Calculated properties

- EuMgSi [Pnma, No. 62]: DFT (r2SCAN) G-modulus 37 GPa, elastic modulus 89 GPa